ReS4Ti, atomically thin sheet, strained -0.75% along both in-plane axes by DFT (PBE) → density of electronic states g(E) within roughly 0.2 eV on either side of the Fermi level 0.317 states/eV per atom, strain-induced change in total energy 1.627 meV/atom, mean in-plane 2D stress (positive = tensile) -1.093 N/m
Co2Pd [Immm] by DFT (r2SCAN) → density of electronic states g(E) within roughly 0.2 eV on either side of the Fermi level 0.997 states/eV per atom, Fermi velocity averaged over the Fermi surface 3.196 10⁵ m/s, DOS spin polarization near E_F -75.65 %, largest local magnetic moment (spin contribution) 1.977 μB